Computed values

- 1T''-VTe2: r²SCAN+rVV10 product of resistivity and electron mean free path along the least favourable axis 46.9 ×10⁻¹⁶ Ω m², spin polarisation of the current -42 %
- CaAu6Zn6 [Immm, orthorhombic]: r²SCAN product of resistivity and electron mean free path along the least favourable axis 14.8 ×10⁻¹⁶ Ω m²
- La4BiTe3 [R-3m, rhombohedral]: r²SCAN+rVV10 product of resistivity and electron mean free path along the least favourable axis 25.5 ×10⁻¹⁶ Ω m²
- TaCrP [P-62m, hexagonal]: r²SCAN product of resistivity and electron mean free path along the least favourable axis 35.6 ×10⁻¹⁶ Ω m²
- Ho2OsB6 [Pbam, orthorhombic]: r²SCAN product of resistivity and electron mean free path along the least favourable axis 123 ×10⁻¹⁶ Ω m²
- MgAg5 [Amm2, orthorhombic]: r²SCAN product of resistivity and electron mean free path along the least favourable axis 11.6 ×10⁻¹⁶ Ω m²
- La4Y3 [I4/mmm]: r²SCAN product of resistivity and electron mean free path along the least favourable axis 62.7 ×10⁻¹⁶ Ω m², spin polarisation of the current -3 %
- La12AlGe5 [Immm, orthorhombic]: r²SCAN product of resistivity and electron mean free path along the least favourable axis 62.4 ×10⁻¹⁶ Ω m², spin polarisation of the current -16 %
- Sc8MgAg2 [C2/m, monoclinic]: r²SCAN product of resistivity and electron mean free path along the least favourable axis 32.3 ×10⁻¹⁶ Ω m², spin polarisation of the current -8 %
- Pt2Cu5Au2 [C2/m]: r²SCAN product of resistivity and electron mean free path along the least favourable axis 14.0 ×10⁻¹⁶ Ω m²
- Zr3Ni2CuAl3 [P-62m]: r²SCAN product of resistivity and electron mean free path along the least favourable axis 62.6 ×10⁻¹⁶ Ω m²
- V3Ru7 [Immm, orthorhombic]: r²SCAN product of resistivity and electron mean free path along the least favourable axis 17.7 ×10⁻¹⁶ Ω m²